NiAs-type PtBi
functional: r2SCAN+rVV10
D_calc: 14.79 g cm⁻³
atomisation energy per atom: 4.60 eV atom⁻¹
total DOS at the Fermi energy: 0.438 per eV per atom

tetragonal ThTiSi (thorium titanium silicide) (I4/mmm)
functional: r2SCAN meta-GGA
D_calc: 7.68 g cm⁻³
formation energy ΔEcp relative to the most competing phases: 39 meV/atom
atomisation energy per atom: 5.71 eV atom⁻¹
total DOS at the Fermi energy: 0.73 per eV per atom

triclinic Si39BC39Sb (P1)
functional: r2SCAN meta-GGA
D_calc: 3.35 g cm⁻³
atomisation energy per atom: 6.34 eV atom⁻¹

TiNb15Co16Ge12Si4 (Pm)
functional: r2SCAN meta-GGA
D_calc: 8.49 g cm⁻³
formation energy ΔEcp relative to the most competing phases: 65 meV/atom
atomisation energy per atom: 5.54 eV atom⁻¹
total DOS at the Fermi energy: 0.26 per eV per atom

hexagonal Hf12PbGe4C6Bi (P-6)
functional: DFT-LDA
D_calc: 12.79 g cm⁻³
formation energy ΔEcp relative to the most competing phases: 47 meV/atom
total DOS at the Fermi energy: 0.38 per eV per atom

monoclinic Mg2HfSn2Se8 (magnesium hafnium tin selenide) (P21)
functional: r2SCAN+rVV10
D_calc: 5.45 g cm⁻³
formation energy ΔEcp relative to the most competing phases: 44 meV/atom
atomisation energy per atom: 3.96 eV atom⁻¹

hexagonal Sr3C14O3 (P-6)
functional: r2SCAN+rVV10
D_calc: 3.26 g cm⁻³
formation energy ΔEcp relative to the most competing phases: 49 meV/atom
atomisation energy per atom: 6.98 eV atom⁻¹
total DOS at the Fermi energy: 0.02 per eV per atom

rhombohedral Ni3CoTe8 (nickel cobalt telluride) (R-3)
functional: r2SCAN meta-GGA
D_calc: 7.79 g cm⁻³
formation energy ΔEcp relative to the most competing phases: 68 meV/atom
atomisation energy per atom: 3.22 eV atom⁻¹
total DOS at the Fermi energy: 0.40 per eV per atom